Computed values

Sc2WSi2 (scandium tungsten silicide) in No. 127 / DFT-r2SCAN / N(E_F): 0.49 per eV per atom
intermetallic Sr2Pd7In12 in No. 174 / DFT-r2SCAN / N(E_F): 0.35 per eV per atom
Y6BiSe4 (yttrium bismuth selenide) in No. 63 / r2SCAN+rVV10 / N(E_F): 0.55 per eV per atom
Y4Zn5Ge6 (yttrium zinc germanide) in No. 36 / DFT-r2SCAN / N(E_F): 0.082 per eV per atom
Fe2Ni6Ge (iron nickel germanide) in No. 12 / DFT-r2SCAN / N(E_F): 0.73 per eV per atom
Y5SiBi2 in Pnma / r2SCAN+rVV10 / N(E_F): 0.70 per eV per atom
zirconium cobalt hydride in No. 63 / DFT-r2SCAN / N(E_F): 0.20 per eV per atom
TiSbSe4 in No. 12 / r2SCAN+rVV10 / N(E_F): 0.36 per eV per atom
intermetallic Sr3Ag3Au2 in No. 63 / DFT-r2SCAN / N(E_F): 0.37 per eV per atom
CuNiCoSe4 (copper nickel cobalt selenide) in No. 74 / DFT-r2SCAN / N(E_F): 0.36 per eV per atom
AgSb (silver antimonide) in No. 2 / DFT-r2SCAN / N(E_F): 0.33 per eV per atom
La2RhAuCd4 in Amm2 / DFT-r2SCAN / N(E_F): 0.42 per eV per atom
intermetallic In14GaBi in No. 123 / DFT-r2SCAN / N(E_F): 0.43 per eV per atom
intermetallic Ti3Rh in No. 71 / DFT-r2SCAN / N(E_F): 0.85 per eV per atom
Sc5Zr in Cm / DFT-r2SCAN / N(E_F): 0.90 per eV per atom
PdAsSe in P21/c / DFT-r2SCAN / N(E_F): 0.42 per eV per atom
intermetallic ZrGaAl in No. 187 / DFT-r2SCAN / N(E_F): 0.21 per eV per atom
ZnPt2Se3 (zinc platinum selenide) in No. 164 / DFT-r2SCAN / N(E_F): 0.096 per eV per atom
intermetallic Ca4CuIn12 in No. 229 / DFT-r2SCAN / N(E_F): 0.44 per eV per atom
intermetallic Yb7Ni4Sn13 in No. 83 / DFT-r2SCAN / N(E_F): 0.71 per eV per atom
La5ZnGe2 in I4/mcm / DFT-r2SCAN / N(E_F): 0.77 per eV per atom
MgRuP (magnesium ruthenium phosphide) in No. 129 / DFT-r2SCAN / N(E_F): 0.52 per eV per atom
intermetallic Sr2RhPd3Sn4 in No. 115 / DFT-r2SCAN / N(E_F): 0.56 per eV per atom
CoRuP4 (cobalt ruthenium phosphide) in No. 10 / DFT-r2SCAN / N(E_F): 0.16 per eV per atom